DFT (r2SCAN) run on tetragonal GePb3 (I-42d) finished: atomic volume = 36.7 A^3/atom